Task: estimate the DFT (LDA) result for the (110) surface of Ru4RhPt3 (P4mm) (3.8 Å film).
Answer: E_vac − E_F 5.34 eV